Simulation summary

At the HSE06, of the electrons alone, at long wavelengths level, Bi₂(SO₄)₃ (C2/c, No. 15) shows an optical birefringence of 0.069 and a n of 1.715.
According to PBE0, of the electrons alone, at long wavelengths, MgTe₂O₅ (Pbcn, No. 60) has an optical birefringence of 0.104 and a n of 1.963.
According to r2SCANh, of the electrons alone, at long wavelengths, Cu2InGaS4 (I-4) has an optical birefringence of 0.007 and a n of 2.612.
Experimentally, KTaO3 (Pm-3m) has a refractive index of 2.229 (single crystal, at 633 nm). According to r2SCANh, of the electrons alone, at long wavelengths, KTaO3 (Pm-3m) has an optical birefringence of 0.000 and a n of 2.152.
At the r2SCANh, of the electrons alone, at long wavelengths level, Cd₂Ti₃O₈ (P6₃mc, No. 186) shows an optical birefringence of 0.304 and a n of 2.179.
At the HSE06, on the structure from r2SCAN+U+rVV10, of the electrons alone, at long wavelengths level, V₃MoO₆ (R3, No. 146) shows an optical birefringence of 0.143 and a n of 2.568.
According to HSE06, on the structure from r2SCAN+U, of the electrons alone, at long wavelengths, Li₅Fe₅Cr₂O₁₂ (C2, No. 5) has an optical birefringence of 0.169 and a n of 2.292.
At the r2SCANh, of the electrons alone, at long wavelengths level, Cs₂Ti₅O₁₁ (C2/m, No. 12) shows an optical birefringence of 0.296 and a n of 1.928.
At the HSE06, of the electrons alone, at long wavelengths level, orthorhombic perovskite SrZrO₃ (Pnma, No. 62) shows an optical birefringence of 0.008 and a n of 2.003.
At the r2SCAN, of the electrons alone, at long wavelengths level, Na₃GaS₃ (P2₁/c, No. 14) shows an optical birefringence of 0.036 and a n of 1.916.
According to r2SCANh, of the electrons alone, at long wavelengths, delafossite LuAgO₂ has an optical birefringence of 0.064 and a n of 2.124.
According to r2SCANh, of the electrons alone, at long wavelengths, ordered Cs₀.₅K₀.₅ClO₄ (P2₁/m, No. 11) has an optical birefringence of 0.015 and a n of 1.464.